Calculated properties

DFT (LDA) run on monoclinic Rh2AlAu3S6 in C2/m (remark: doubtful: it includes the strain energy of another functional's geometry) finished: energy of mixing from AuRhS2 and AuAlS2 in the R-3m structure = -32.27 meV/atom